formula  case  method  remark  result
a-In-Ga-O (cation ratio In:Ga = 3:1)  O atom (bonded to 3 In; 2.62 Å from the defect) at interstitial H (charge -1; as H on metal; nearest metals In at 1.7 Å, In at 2.0 Å, In at 3.0 Å, In at 3.3 Å and In at 3.4 Å)  DFT-r2SCAN  such values missed their lab check; a learned potential made the glass; usually not the lowest form at this charge  C_Q(¹⁷O) 4.97 MHz; asymmetry parameter η of the electric field gradient tensor 0.31
amorphous In-Zn oxide (In:Zn = 1:3)  O atom (bonded to 1 In and 3 Zn; 3.43 Å from the defect) at an O vacancy holding one H (charge +1; as H on metal; the missing O was bonded to 1 In and 3 Zn; nearest metals Zn at 1.8 Å, Zn at 2.0 Å, In at 2.4 Å, Zn at 2.5 Å and Zn at 3.0 Å)  DFT-r2SCAN  such values missed their lab check; a learned potential made the glass  C_Q(¹⁷O) 3.33 MHz; asymmetry parameter η of the electric field gradient tensor 0.87
amorphous In-Ga-Zn oxide (In:Ga:Zn = 1:3:2)  O atom (bonded to 1 In, 1 Ga and 1 Zn; 2.74 Å from the defect) (the lower in coupling of 2 such) at an O vacancy (charge +2; the missing O was bonded to 2 Ga and 1 Zn; nearest metals Ga at 2.0 Å, Zn at 2.2 Å, Ga at 2.2 Å, Ga at 2.9 Å and Ga at 2.9 Å)  LAK on r2SCAN geometries  such values missed their lab check; a learned potential made the glass  C_Q(¹⁷O) 5.16 MHz
amorphous In-Ga-Zn oxide (In:Ga:Zn = 2:3:1)  O atom (bonded to 2 In, 1 Ga and 1 Zn; 2.88 Å from the defect) at an O vacancy holding one H (charge -1; as H on metal; the missing O was bonded to 1 In and 2 Ga; nearest metals In at 1.8 Å, Ga at 1.8 Å, Ga at 2.4 Å, Zn at 2.8 Å and In at 2.9 Å)  HSE06 on r2SCAN geometries  such values missed their lab check; a learned potential made the glass; metals trap two of the electrons, and in HSE06 such forms are almost never as stable as charge +1  C_Q(¹⁷O) -1.71 MHz